First-principles data

| Compound | System | Method | Remark | Result |
|---|---|---|---|---|
| Si(100)-(2×1), with one H on each dimer atom | reaction Si-H* + SiH3(NiPr2) → Si-NiPr2* + SiH4 (ligand's swap with surface hydrogen), 1.18 nm² cell | RPBE//r²SCAN+rVV10 | not checked against measurements; a higher saddle may lie on the way | transition-state energy above the adsorbed reactants 2.65 eV; transition-state energy relative to the separated reactants 2.99 eV; transition-state energy relative to the adsorbed products 1.36 eV; maximum rise in energy from any state to a later one on the full reaction and desorption profile 2.99 eV |
| otherwise clean AlN(10-10) | reaction In(CH3)2* + H* → InCH3* + CH4(g) (elimination from an adsorbed fragment; the group's CH3 leaves with the other site's H) at two bonded surface atoms (Al-H and N-In(CH3)2), 1.23 nm² cell | rev-vdW-DF2//r²SCAN+rVV10 | not checked against measurements; a higher saddle may lie on the way; other bonds change too; the forward barrier counts from a state in which a bond has already changed; the saddle covers only a later part of the step; the saddle covers only part of the step; the surface rearranged as it relaxed | transition-state energy relative to the adsorbed products 1.81 eV |
| amorphous oxide of Ga and Zn in the atomic ratio 2:1 | O atom (bonded to 2 Ga and 1 Zn; 3.18 Å from the defect) at interstitial H (charge -1; as H on metal; nearest metals Zn at 1.7 Å, Ga at 1.7 Å, Ga at 3.2 Å, Ga at 3.3 Å and Ga at 3.4 Å) | HSE06 on r²SCAN geometries | such values missed their lab check; a learned potential made the glass; usually not the lowest form at this charge; includes a lasting rearrangement of the glass; the sign means little, as η is near 1 | ¹⁷O NMR quadrupolar coupling parameter C_Q 5.81 MHz |
| two-atom system of uncharged La and Pb in free space | lowest electronic state found, unrestricted calculation | scalar-relativistic PBE0 | unlike r2SCAN's | number of spin-up minus spin-down electrons with the atoms 0.7 Å apart 3 |